r²SCAN run on BaLaMgTaN4 (P21/c) finished: cell volume per atom = 16.4 Å³/atom
r2SCAN+U run on CaMn(CO3)2 (P-3, no. 147) finished: cell volume per atom = 12.6 Å³/atom
r2SCAN+rVV10 run on Al4SnGeSb4 (R3m) finished: cell volume per atom = 29.1 Å³/atom
r²SCAN run on Ti4NbN4 (I4/m, no. 87) finished: cell volume per atom = 10.7 Å³/atom